First-principles data

V2IrC (R3m), [11-20] axis strained uniaxially by -0.5% by DFT-PBEsol → DOS near E_F (about ±0.2 eV) 0.579 states/eV per atom, Fermi-surface average of v_F 3.101 10⁵ m/s, strain energy 0.359 meV/atom, uniaxial stress σ (positive in tension) -2.187 GPa
ZnMg (R-3m) by DFT-r2SCAN → DOS near E_F (about ±0.2 eV) 0.397 states/eV per atom, direction-averaged Drude plasma frequency 8.858 eV, intraband plasma energy for polarisation parallel to the basal plane 9.190 eV, c-axis unscreened plasma energy 8.152 eV, direction-averaged resistivity scaling figure of merit (ρ_0λ) 8.118 10⁻¹⁶ Ω m², in-plane ρλ product 7.683 10⁻¹⁶ Ω m²
Ti2PtPd (P4/mmm) by LDA (VWN) → DOS near E_F (about ±0.2 eV) 1.088 states/eV per atom, Fermi-surface average of v_F 3.860 10⁵ m/s
Ba2Cd6BiSb (Amm2), constrained to the Ba2In6BiSb lattice by rMS-RPBEl → DOS near E_F (about ±0.2 eV) 0.253 states/eV per atom
Ti3Ir2NiInAl2 (Amm2) by DFT-r2SCAN → DOS near E_F (about ±0.2 eV) 0.239 states/eV per atom
Zr2TiVN4 (P3m1), constrained to the Zr2TiNbN4 lattice by DFT-r2SCAN → DOS near E_F (about ±0.2 eV) 0.547 states/eV per atom
ZrTiNi2Ge4 (P4mm), P = 10 GPa by PBEsol+SOC → DOS near E_F (about ±0.2 eV) 0.665 states/eV per atom
Ta4Nb3 (R-3m) by DFT-PBEsol → DOS near E_F (about ±0.2 eV) 1.365 states/eV per atom, Voigt–Reuss–Hill shear modulus 55.83 GPa, VRH-averaged elastic modulus E 153.0 GPa, single-crystal elastic constant C11 269.0 GPa, single-crystal elastic constant C12 157.7 GPa, single-crystal elastic constant C13 163.9 GPa
Zr3FeZn2 (P4/mmm) by HSEsol (remark: doubtful: the run may have ended in a false, metastable or unconverged electronic or spin state) → DOS near E_F (about ±0.2 eV) 0.473 states/eV per atom, spin polarization near E_F 5.63 %, largest local spin magnetic moment μ_spin 2.236 μB
ScCu4Cd (F-43m), -2.4% biaxial strain in the (110) plane by DFT-HSE06 → DOS near E_F (about ±0.2 eV) 0.382 states/eV per atom, strain energy 11.57 meV/atom, average in-plane stress (σ_xx + σ_yy)/2 (tensile > 0) -5.385 GPa
Ta2WTi (Fm-3m), constrained to the Ta2WCu lattice by DFT (LDA) → DOS near E_F (about ±0.2 eV) 1.306 states/eV per atom, Fermi-surface average of v_F 5.165 10⁵ m/s
TaZrWMo (P4mm) by r2SCAN+SOC → DOS near E_F (about ±0.2 eV) 1.160 states/eV per atom, Fermi-surface average of v_F 4.633 10⁵ m/s